## BaRu(AsO4)2 (space group P-3)
r²SCAN results
ΔH$_{f}$: -1.68 eV atom⁻¹

## VNpCsO$_{6}$ (space group Imma)
r²SCAN results
ΔH$_{f}$: -2.67 eV atom⁻¹